DFT results

Within r²SCAN on r²SCAN+rVV10 geometries, a surface Ru atom (bonded to 2 H and 9 Ru; level with the adsorbate-free surface's top heavy atom; one of 3 alike) beside reacted Hf(NEtMe)4 (turned into C12H33HfN4 (with H from the slab, with no bond to the surface)) on Ru(0001) with 1 ML of H in fcc sites (surface coverage 0.63 nm⁻²) (remark: other products may be lower) is found to have a Bader charge of Ru (ground state) of 0.10 e and a Bader charge of Ru (with the core hole, counting its charge) of -0.21 e.